m-Hf0.5Zr0.5O2 (space group P21/c) with substitutional La at 3.12% and Gd at 3.12% of cation sites plus charge-compensating vacancies at 1.56% of O sites, fully relaxed, single Hf15Zr15LaGdO63 SQS | PBEsol (remark: not checked against measurements) | energy relative to the polar Pca21 phase -35.8 meV per formula unit
the reaction Co(CO)4(g) + SiH3N(CH3)2(g) → CoSi(s) + CH3NCH2(g) + 4 CO(g) + 2 H2(g) | rev-vdW-DF2 (remark: this method missed its lab check, putting depositions too far uphill) | electronic reaction energy 2.45 eV | reaction free energy with each gas at 1 bar (200 °C) -0.97 eV | reaction free energy with each gas at 1 bar (300 °C) -1.59 eV | reaction free energy with each gas at 1 bar (400 °C) -2.21 eV
one N atom replacing one O atom in amorphous In-Ga oxide (In:Ga atomic ratio 1:5), averaged over sites | HISS (remark: a learned potential made the glass; not checked against measurements, and a related check on crystals missed; the sites that gave a value needn't be typical) | reaction energy of filling the O vacancy (negative if favourable) (from ½N2, charge +2 when empty and -1 when filled, Fermi level at the conduction band minimum) -2.69 eV
diamond-cubic germanium, point defect Pt_Ge, at the measured lattice, charge 0, atom: Ge with 1 Pt at 2.39 Å and 3 Ge at 2.44 to 2.49 Å, 2.4 Å from the defect | HSE06 ΔSCF on r²SCAN geometries (remark: such values missed their lab check; the ground state's spin is unsure; one k-point can split like atoms by about 0.3 eV; less sure, as charge may have moved towards the hole) | core-level Ge 2p binding-energy shift (relative to the perfect crystal) -0.08 eV
Cl on O's site in amorphous In-Ga oxide (In:Ga = 1:2), at an O site originally bonded to Ga at 1.94 Å, Ga at 1.97 Å, In at 2.19 Å | DD-PBE0 (remark: a learned potential made the glass; not checked against measurements; one site in one model) | reaction energy of filling the O vacancy (negative if favourable) (from ½Cl2, charge +2 when empty and +1 when filled, Fermi level at the conduction band minimum) -1.70 eV
O_i in low-density a-InGaZnO4 (ρ = 4.75 g/cm³), site hosting a peroxide anion at net defect charge 0, cation–O distances 1.92 Å (Zn) and 2.20 Å (In) for one atom, 2.14 and 2.31 Å (both In) for the other, electron chemical potential at the CBM, ½O2 reference state | r2SCAN (remark: a learned potential made the glass; not checked against measurements, and a related check on crystals missed; one site in one model; includes a lasting rearrangement of the glass) | formation energy (charge -2) -1.02 eV
the reaction H2* → 2 H* on Ru(10-15) precovered with 14.8 H per nm², 1.35 nm² cell | harmonic transition-state theory on RPBE//rev-vdW-DF2 (remark: an adsorbed state may be short-lived; it may split as it lands; the layer has a lower arrangement that the search missed) | log10 of the forward rate constant in s⁻¹ (200 °C) 13.0 | log10 of the forward rate constant in s⁻¹ (300 °C) 13.0 | log10 of the forward rate constant in s⁻¹ (400 °C) 13.0
B substituting for Si at the Σ9 (221)[1-10] symmetric tilt grain boundary in diamond-cubic Si, charge -1e, solute coverage 1/1.33 nm⁻² | HSE06 (remark: not checked against measurements; no finite-size charge correction) | segregation energy from a substitutional site in bulk Si (negative if bound) (most stable site) -0.19 eV
aqueous oxidation of the Si-Si bond of SiF3-SiH2BH3⁻ (a cluster model of boron-doped silicon) by HO2⁻, explicit solvation by 3 extra waters, 1 molar etchant, oxidation in more than one elementary step | ωB97M-V/C-PCM//B3LYP-D4 (remark: this method missed its lab check; continuum solvation is poor at so high a charge) | Gibbs energy barrier at 25 °C (largest rise from the reactants or any minimum reached first) 38.6 kJ/mol | log10 of the Eyring rate per bond in s⁻¹ (25 °C, 1 mol/L of etchant) 6.0
amorphous SiO_x network with stoichiometry x = 1.75 (represented by Si40O70), reaction Si-O + HBr → Si-Br + H-O of one molecule with one Si-O bond, one site picked for a low-lying product, d(Si–O) = 1.64 Å, ∠Si–O–Si = 128°, attacked Si bound to 4 O, leaving O to 2 Si | r²SCAN+rVV10 (remark: barely checked against measurements; the glass is a bond-switching model; other bonds change too; probably about 0.2 eV too low, to judge by coupled cluster on molecules; a higher saddle may lie on the way) | transition-state energy (relative to the free gas and the empty glass) 2.50 eV | activation barrier (from the molecule's lowest state beside the bond) 2.64 eV
gaseous SiMe(NMe2)3, name: tris(dimethylamino)(methyl)silane | G0W0@ωB97X-D3(BJ)//ωB97X-D3(BJ) | binding energy of occupied level 1 (counted from the highest, with levels of like energy grouped) 8.2 eV | binding energy of occupied level 2 (counted from the highest, with levels of like energy grouped) 8.5 eV | binding energy of occupied level 3 (counted from the highest, with levels of like energy grouped) 11.3 eV | binding energy of occupied level 4 (counted from the highest, with levels of like energy grouped) 12.1 eV | binding energy of occupied level 5 (counted from the highest, with levels of like energy grouped) 12.9 eV | binding energy of occupied level 6 (counted from the highest, with levels of like energy grouped) 13.7 eV
indium zinc oxide (amorphous, 1 In per 5 Zn), O atom (of a hydroxyl; neighbours Zn at 2.02 Å (which has 4 O), Zn at 2.04 Å (4 O), Zn at 2.20 Å (5 O); H at 0.972 Å; 0.97 Å from the defect) at interstitial H (charge +1; as a hydroxyl; nearest metals Zn at 2.4 Å, Zn at 2.4 Å, Zn at 2.6 Å, Zn at 2.7 Å and Zn at 2.7 Å), broadened by 1 eV, energy scale aligned to the experimental peak of ZnO | LAK with a full core hole on r²SCAN geometries (remark: not checked against measurements; a learned potential made the glass) | peak cross-section of the O K-edge absorption (the only peak) 1.50 Mb
wurtzite GaN [P63mc], As on N's site next to Be on Ga's site, charge 0, spin 1/2, about Cs symmetry, nucleus: Ga with 4 N at 1.94 to 1.95 Å, 4.77 Å from the atom with the most spin, mean of 2 alike | r²SCAN on HSE06 geometries | net spin on the atom (in its Voronoi cell) 0.009 electrons
polar orthorhombic hafnium oxide [Pca21, orthorhombic], N_O–Al_Hf pair, charge +1, at a 3-fold site of O, C1 symmetry, atom: the defect's N, with 1 O, 1 Al and 1 Hf as neighbours | r2SCAN | single-atom (Einstein) wavenumber (stiffest axis, with all other atoms held) 678 cm-1 | single-atom (Einstein) wavenumber (middle axis, with all other atoms held) 608 cm-1 | single-atom (Einstein) wavenumber (softest axis, with all other atoms held) 393 cm-1
amorphous SiO2 with a surface OH density of 4.1 nm⁻², band of the bend of OH bonded to Si (the 3rd highest in wavenumber of 3 such; one mode per cell) at the reacting site before the step O-H* + O-Si(nPr)Cl2* → (O)2Si(nPr)Cl* + HCl (earlier: Si(nPr)Cl3 binds at O-H and loses Cl as HCl), cell covering 1.5 square nanometres | r²SCAN+rVV10 (remark: not checked against measurements; one small patch, and a learned potential made the glass) | infrared intensity (per cell, field normal to the surface) 18 km/mol
(CH3)3CNH2* → (CH3)3CNH* + H* on Mo(110) already carrying 10.7 × 10¹⁴ F adatoms/cm², 1.12 nm² of surface per periodic cell | harmonic transition-state theory on RPBE//rev-vdW-DF2 (remark: the layer rearranges into a higher form than its reference, and a lower one may exist; the layer has a lower arrangement that the search missed; may be too fast, as any rise to the separated fragments isn't counted) | log10 of the forward rate constant in s⁻¹ (200 °C) -0.3 | log10 of the forward rate constant in s⁻¹ (300 °C) 2.0 | log10 of the forward rate constant in s⁻¹ (400 °C) 3.6
indium gallium oxide (amorphous, 2 In per 1 Ga), O atom (bonded to 3 In at 2.03 to 2.09 Å), pristine structure from quench run 5 | LAK on r²SCAN geometries (remark: such values missed their lab check; a learned potential made the glass) | quadrupole coupling C_Q of ¹⁷O 5.14 MHz
unsupported 6-cation-layer (001) slab cleaved from ferroelectric o-ZrO2 (Pca21), polar axis: c, cell: 1×2 (53 Å²), adsorbates per cell: 2 OH⁻ on the positive face and 2 H⁺ on the negative, doping per cell: 1 Hf_Zr, dopant position: outermost cation layer of the negative face | LDA on r²SCAN+rVV10 geometries (remark: not checked against measurements) | solution energy (taking up monoclinic HfO2 and giving off monoclinic ZrO2) 0.047 eV per Hf
zincite (zinc oxide), V_Zn–Ag_Zn pair, charge 0, spin 1/2, about Cs symmetry, nucleus: Ag with 4 O at 1.89 to 2.29 Å, part of the defect, 4.58 Å from the atom with the most spin | PBEsol on HSE06 geometries (remark: transition-metal guests' couplings missed their lab check; not a gapped ground state in this method) | isotropic ¹⁰⁷Ag hyperfine coupling a 4.92 MHz | axial ¹⁰⁷Ag hyperfine coupling b (A∥ = a + 2b) -0.49 MHz
indium gallium oxide (amorphous, 3 In per 1 Ga), O atom (bonded to 4 In; 3.24 Å from the defect) at an O vacancy with one H 2.3 Å away (charge -1; as H on metal; the missing O was bonded to 3 In; the metals nearest to the vacant site are In at 1.3 Å, In at 2.0 Å, In at 2.5 Å, In at 3.7 Å and In at 3.8 Å) | HSE06 on r²SCAN geometries (remark: such values missed their lab check; a learned potential made the glass; the structure isn't a minimum in HSE06; it may ionize in a larger cell; metals trap two of the electrons, and in HSE06 such forms are almost never as stable as charge +1) | quadrupole coupling C_Q of ¹⁷O 1.78 MHz
(100) surface of δ-ZnCl2, reaction Zn(PEt3)2* + 2 Cl* → Zn vacancy + ZnCl2(PEt3)2(g) at a top Zn atom (originally bonded to 4 Cl), simulation cell with a 1.82 nm² cross-section parallel to the surface | HSE06-D3(BJ)//r²SCAN+rVV10 (remark: not checked against measurements) | desorption energy of the etch product 2.44 eV
chlorinated (110) surface of rutile TiO2 bearing 2.6 Cl/nm² at terminal sites and 2.6 Cl/nm² at bridging sites, etch step *TiCl2 + *O + HF(g) + H2O(g) → *TiCl2-F + *O-H + H2O(g), where F is shared with Ti (HF splitting its H-F bond over TiCl2 and O, with H2O as the proton's relay), Ti–O = 1.83/1.84/1.96/2.01 Å and Ti–Cl = 2.47/2.50 Å for one Ti of the site before the step, 1.15 nm² supercell | HSE06-D3(BJ)//r²SCAN+rVV10 (remark: not checked against measurements; a barrierless path may exist; a higher saddle may lie on the way; includes the strain of a crowded layer; other bonds change too; sensitive to the slab's thickness; the barrier may be largely the molecule's release from another site; the saddle covers only a later part of the step) | overall barrier (largest rise from any state to a later one, desorption included) 1.68 eV
substitutional Zn on an Hf site near the amorphous HfO2/amorphous InGaZn4O7 interface, site in the amorphous HfO2 film, 1.0 Å off interface 2, CN = 7 (O) | TASK (remark: one site in one model; involves a charge at which the stack's own anions bond to each other; not converged with the cell's size; the same calculation in HSE06 missed its lab check) | effective correlation energy U (charge -1) -0.46 eV
amorphous In-Ga-Zn oxide (In:Ga:Zn = 2:1:3), In atom (bonded to 4 O; to 6 O without the defect; 2.69 Å from the defect) at an O vacancy (charge +2; the missing O was bonded to 3 In and 1 Zn; nearest metals In at 2.1 Å, In at 2.4 Å, In at 2.7 Å, Zn at 2.8 Å and Zn at 3.4 Å) | r2SCAN (remark: not checked against measurements; a learned potential made the glass; includes a lasting rearrangement of the glass; without the cell's charged background, about 0.2 eV higher per unit of positive charge; with the core hole its sign may differ) | initial-state In 1s binding-energy shift (relative to its element's mean in the defect-free film) -0.20 eV | initial-state In 1s binding-energy shift (relative to the same atom without the defect) 0.06 eV